| Formula | Symmetry | Case | Theory | Remark | Result |
|---|---|---|---|---|---|
| ZrRhBi | F-43m | (111) facet, terminated by Bi over Rh, from the bulk band edges | r2SCAN | - | VBM depth below vacuum 4.67 eV |
| orthorhombic lanthanum orthotantalate | - | oxygen self-interstitial | r2SCAN with HSE06 band edges | further charges may be stable; The perfect crystal gains by a distortion that a defect or a carrier set off in the larger supercell, so it is probably unstable at 0 K, and these numbers are for the undistorted form | E(0/2-) - E_VBM 2.18 eV; E_CBM - E(0/2-) 2.73 eV |
| Ba2NiPt | R3m | - | r2SCAN+rVV10 | - | net magnetic moment μ 0.04 μB per atom |
| IGZO (ZnInGaO4) | Cmcm | - | r2SCAN | - | volume 11.9 Å³ per atom |